tetragonal Ga4Ir5V (P4/mmm) was studied in r2SCAN, where its magnetization M equals 0.00 μB/atom.
Within r2SCAN, hexagonal Pd2Mg3Sr (P6/mmm) is found to have a magnetization M of 0.07 μB/atom.
YPtGe (Pnma) was studied in r2SCAN, where its electronic DOS at the Fermi energy equals 0.39 per eV per atom.
Within r2SCAN+rVV10 shifted to the HSE06 gap, orthorhombic GaBiSr2Se5 (Cmc21) is found to have a RI (long-wavelength limit) of 2.77, an electronic dielectric constant of 7.67, a refractive index at a wavelength of 589 nm of 3.14, a static electronic birefringence of 0.085, a birefringence at 589 nm of 0.112 and a photon energy at which the direct absorption coefficient reaches 1 μm⁻¹ of 2.14 eV.
Within r2SCAN, CsCl-type RhMn is found to have a shortest Mn–Rh bond length of 2.63 Å.
monoclinic C22H14Cl2O (Pc) was studied in r2SCAN+rVV10 shifted to the HSE06 gap, where its refractive index n at 14° from [100] (λ = 589 nm) equals 1.82, its b-axis refractive index at 589 nm equals 2.14 and its RI at 589 nm (19° from the c axis) equals 2.14.
Cu3TiS4 (P-43m) was studied in r2SCAN, where its 3d orbital population per Cu atom (occupied states) equals 9.6, its occupied Cu 3d band center relative to the Fermi level equals -2.13 eV, its 3d orbital population per Ti atom (occupied states) equals 2.6, its occupied Ti 3d band center relative to the Fermi level equals -2.48 eV, its 3p orbital population per S atom (occupied states) equals 4.8 and its occupied S 3p band center relative to the Fermi level equals -3.53 eV.
Within r2SCAN+rVV10, Ca2ZnBiSb (Pmmn) is found to have a 5s orbital population per Sb atom (occupied states) of 1.8, a DOS-weighted average of E − E_VBM over occupied Sb 5s states of -9.40 eV, a 5p orbital population per Sb atom (occupied states) of 4.8 and a DOS-weighted average of E − E_VBM over occupied Sb 5p states of -2.23 eV.